Sn4Se3Te in Pm by rev-vdW-DF2 → energy of formation -0.42 eV per atom
Lu2BiO2 in I4/mmm by GGA-PBEsol → density of states within about 0.2 eV of the Fermi level 0.111 states/eV per atom, shear modulus (Hill average) 37.97 GPa, Young's modulus (Hill average) 98.22 GPa, elastic constant C11 151.6 GPa, elastic constant C12 79.42 GPa, elastic constant C13 35.72 GPa
RaAgSF in P4/nmm by SCAN0 → calculated band gap 3.25 eV
NbN in Fm-3m by MS-B86bl → mean Fermi velocity 9.100 10⁵ m/s
NpIr2 in Fd-3m by GGA-PBEsol → energy of formation -0.30 eV per atom
Cd3Be2Se4Te in Imm2 by HSE → volume 24.5 Å³ per atom
MgGaAlSe2TeS in P1, ordered P1 structure with 50% unlike-atom pairs by HSE → volume 26.4 Å³ per atom
TaZrInAl in P4mm by PET-OMAD-S (machine-learned potential) (remark: without LO-TO splitting) → top optical phonon 319 cm⁻¹